1. TiFeSb (Pnma): r2SCAN magnetization M 0.00 μB/atom